DFT results

r2SCAN with semicore states run on amorphous InGaZnO4 with a low mass density of 4.75 g cm⁻³, O atom (bonded to 2 In and 1 Zn at 1.89 to 2.11 Å), no defects, quench #5 (remark: such values missed their lab check; a learned potential made the glass) finished: C_Q (e²qQ/h) of ¹⁷O = 5.32 MHz